First-principles data

When α-antimony tribromide is calculated with r2SCAN+D3, the ΔE_f is -0.67 eV per atom. In experiments on it, the formation enthalpy is -260 kJ/mol (298 K).

We ran r²SCAN on NaAgO (I4/mmm) and found that its ΔE_f is -0.90 eV per atom.

We ran GGA-PBE on CoAlV2O8 (Cm) and found that its ΔE_f is -2.18 eV per atom.

When tetragonal AgTmTe2 is calculated with r2SCAN+rVV10, the ΔE_f is -1.04 eV per atom.

We ran r2SCAN+rVV10 on Cu3TeI (Pmm2) and found that its ΔE_f is 0.07 eV per atom.

When Mg2InTe2I3 (P3m1) is calculated with r2SCAN+rVV10, the ΔE_f is -0.94 eV per atom.

When ordered KScSe1.5S0.5 (P21/m) is calculated with r2SCAN+rVV10, the ΔE_f is -1.93 eV per atom.

When Hf2BeZnB (Amm2) is calculated with r²SCAN, the ΔE_f is -0.50 eV per atom.

When GaGeSiP (R3m) is calculated with r²SCAN, the ΔE_f is -0.24 eV per atom.

When Ti2InB (P63/mmc) is calculated with GGA-PBE, the ΔE_f is -0.39 eV per atom.

When ThMn2B6 (Immm) is calculated with r²SCAN, the ΔE_f is -0.57 eV per atom.

When MgCuAl (Imma) is calculated with GGA-PBEsol, the ΔE_f is -0.18 eV per atom.

We ran r2SCAN+D4 on Cd4Te6O13Cl6 (P-1) and found that its ΔE_f is -1.25 eV per atom.

When Li2SrNi2P2 (R-3m) is calculated with r²SCAN, the ΔE_f is -0.79 eV per atom.

We ran r2SCAN+rVV10 on Mg9Se8I2 (P-3m1) and found that its ΔE_f is -1.41 eV per atom.

We ran r²SCAN on K2AuTl (Cmcm) and found that its ΔE_f is -0.18 eV per atom.

We ran r²SCAN on YAgS2 (Fd-3m) and found that its ΔE_f is -1.53 eV per atom.

We ran r2SCAN+rVV10 on Tl2Mo2O7 (P-1) and found that its ΔE_f is -1.83 eV per atom.

We ran vdW-DF3-opt2 on BaTaS3 (P63/mmc) and found that its ΔE_f is -1.63 eV per atom.

We ran r2SCAN+D4 on Hg2BrF3 (P3m1) and found that its ΔE_f is -1.28 eV per atom.

We ran r2SCAN+rVV10 on La2PI (R-3m) and found that its ΔE_f is -1.69 eV per atom.

When germylrubidium (R3m) is calculated with r²SCAN, the ΔE_f is -0.17 eV per atom.

When Ca7Mg5Te4O24 (R3) is calculated with r²SCAN, the ΔE_f is -2.49 eV per atom.

When InSnI3 (R-3) is calculated with r2SCAN+rVV10, the ΔE_f is -0.47 eV per atom.